Calculated properties

- trigonal DyAl2Ge2 [P-3m1]: DFT (r2SCAN) ΔHf -0.5 eV/atom